DFT results

rhombohedral V₂CSe₂ (R3̄m); rVV10; formation energy from the elements: -0.6 eV per atom
trigonal HfV₅C₃N₃ (P3m1); r2SCAN+SOC; formation energy from the elements: -0.8 eV per atom
orthorhombic Cu₂GeSSe₂ (Imm2); PET-MAD-S 1.6 (machine-learned potential); formation energy from the elements: -0.3 eV per atom
rhombohedral In₅Al₂AsSb₆ (R3m); r2SCAN; formation energy from the elements: -0.3 eV per atom
triclinic AlIn₃P₂AsSb (P1); HSE06; formation energy from the elements: -0.4 eV per atom
Cs2KMoBr4F2 (I4/mmm); PBEsol; formation energy from the elements: -1.8 eV per atom
tetragonal YGe₂ (I4/mmm); LDA; formation energy from the elements: -0.5 eV per atom
cubic Sc₆Sn₂C (Fm3̄m); mBEEF; formation energy from the elements: -0.7 eV per atom